the reaction MoI4* → MoI3* + I* on Si-terminated Mo3Si(110) precovered with 3.7 N(CH3)2 per nm², 1.35 nm² cell by rev-vdW-DF2 (remark: the barrier may be too high, as the path starts above the reactants' lowest state; the layer rearranges into a higher form than its reference, and a lower one may exist; the search may have missed a lower arrangement of the layer) -> length of the breaking Mo-I bond in the transition state 3.80 Å, magnitude of the imaginary frequency at the transition state in the rigid-slab approximation 17 cm⁻¹, q_ads(TS), net Bader charge -0.88 e, ZPVE correction to the forward barrier height -0.01 eV